Simulation summary

PBE0-D4//rev-vdW-DF2 predicts that gaseous MgC12H20N2 in the saturated vapor over solid Mg2(C8H11N2)2(tBu)2 (C8H11N2 has SMILES CC(C)N=Cc1ccc[n-]1) (molecular crystal, space group P-1, 1 formula unit per primitive cell) (remark: the same calculation in rev-vdW-DF2 missed its lab check on differences between like compounds; melting and decomposition are ignored; this method overstates metal-organics' vapor pressures, on average over tenfold) has a mole fraction at the temperature giving a vapor pressure of 1 Torr of 0.27. rev-vdW-DF2 predicts that gaseous Zn2(C17H32N3)2(Et)2 in the saturated vapor over solid Zn2(C17H32N3)2(Et)2 (C17H32N3 has SMILES CCN(CC)C(=NC1CCCCC1)[N-]C1CCCCC1) (molecular crystal, space group P-1) (remark: this method missed its lab check on differences between like compounds; melting and decomposition are ignored; this method overstates metal-organics' vapor pressures, on average over tenfold; a very soft mode may overstate the entropy and pressure; this functional's sublimation energies depend on the pseudopotentials) has a mole fraction at the temperature giving a vapor pressure of 1 Torr of 0.00029.